First-principles data

cubic spinel ZnIn2O4; r2SCAN meta-GGA; formation energy: -1.76 eV/atom
Zr3In2N2 (R-3m); r2SCAN meta-GGA; formation energy: -1.19 eV/atom
Ni7Ga2O10 (P-1); HSE06 hybrid DFT; formation energy: -1.56 eV/atom
BeGa23Nb5PO48 (Cm); r2SCAN meta-GGA; formation energy: -2.22 eV/atom
Cs2HfSb2 (Ibam); r2SCAN+rVV10; formation energy: -0.63 eV/atom
Fr3K2CuSb2 (R-3m); r2SCAN+rVV10; formation energy: -0.47 eV/atom
MoPt3 (Pmmn); r2SCAN meta-GGA; formation energy: -0.30 eV/atom
RbTcO4 (Pbcn); r2SCAN+rVV10; formation energy: -1.84 eV/atom
NdSiC6 (P6/mmm); r2SCAN+rVV10; formation energy: -0.19 eV/atom
NdTaO4 (Pbca); r2SCAN meta-GGA; formation energy: -3.43 eV/atom
Pb5Tc2O12 (C2/c); r2SCAN meta-GGA; formation energy: -1.42 eV/atom
Mg6SnO8 (P4332); HSE06 hybrid DFT; formation energy: -2.53 eV/atom
GaVO3 (P63/mmc); r2SCAN+U; formation energy: -2.29 eV/atom
Ta8Nb8InSe6S (P4mm); optB88-vdW; formation energy: -0.46 eV/atom
Mg3Mn2O6 (C2/m); r2SCAN+U; formation energy: -2.57 eV/atom
La2GaAlN4 (Pbca); r2SCAN meta-GGA; formation energy: -1.19 eV/atom
W8SnBi (I4mm); r2SCAN+rVV10; formation energy: 0.10 eV/atom
KRu2Ge5 (I4/mcm); r2SCAN meta-GGA; formation energy: 0.02 eV/atom
Bi4Ti3O12 (I-43d); r2SCAN meta-GGA; formation energy: -2.26 eV/atom
Er4Mg3Si2 (P2/m); r2SCAN meta-GGA; formation energy: -0.40 eV/atom
CsGaAl2As2Te2 (R3m); HSE06+D3; formation energy: -0.44 eV/atom
NaCa14Ru(O2)16 (I4/mmm); r2SCAN meta-GGA; formation energy: -1.84 eV/atom
MoNi10B3 (Fm-3m); r2SCAN meta-GGA; formation energy: -0.18 eV/atom
LiY3Pd2 (Fd-3m); r2SCAN meta-GGA; formation energy: -0.52 eV/atom